DFT results

Within MACE-MPA-0 (machine-learned potential), AlGa2Sb3 in P63mc, #186 is found to have a mean atomic volume of 29.8 Å3/atom.
Ga2BP3 in Imm2, #44 (biaxially strained by -1.5% in the (001) plane) was studied in MACE-MPA-0 (machine-learned potential), where its mean atomic volume equals 17.2 Å3/atom.